Calculations on a sheet of Cd2AsBr (two layers, turned 180°, Cd over Cd) with SevenNet-l3i5+D3(BJ) (machine-learned potential) yield an interlayer binding energy E$_{b}$ of the two sheets of 0.169 J/m^2.
With MACE-MPA-0 (machine-learned potential), we obtain for Th2P2SeS [P4mm] (1 + 1 superlattice) a highest zone-center phonon frequency of the computed cell of 295.2 cm^-1.